Fe3Ni2 (R-3m, No. 166) / r²SCAN / principal EFG component V_zz at the Ni site: -1.27 ×10²¹ V/m² / η_Q(Ni): 0.00 / abs(C_Q) for Ni: 4.97 MHz / position of the highest-frequency peak in the nickel NQR spectrum: 2.48 MHz